Simulation summary

Task: estimate the r²SCAN+rVV10 result for Ba2Ag2TeSe2 (C2/m).
Answer: average volume per atom 31.7 Å³/atom